First-principles data

| Formula | Space group | Functional | Density of states within about 0.4 eV of the Fermi level [states/eV per atom] |
|---|---|---|---|
| BiGa₂O₅ | No. 15 | PBEsol | 0.282 |